Simulation summary

crystal  functional  remark  static dielectric constant
melt-quenched amorphous Si$_{0.5}$Ta$_{0.5}$O$_{2.25}$  r2SCAN  a learned potential made the glass  8.85